[r2SCAN meta-GGA] silver in place of an ruthenium atom in amorphous Ru50Ta50, mean over sites (remark: a learned potential made the glass): Bader charge of Ag = -0.64 e, Bader volume of Ag = 16.3 Å³, magnetic moment of Ag = 0.0 μB, distance from Ag to its nearest atom = 2.63 Å